Calculated properties

According to HSEsol, ordered Cd0.75Zn0.25O [Pmn21] has a net magnetic moment of 0.00 μB/atom.
According to r2SCAN, BaPd3Sn [Imma] has a bulk modulus of 69 GPa.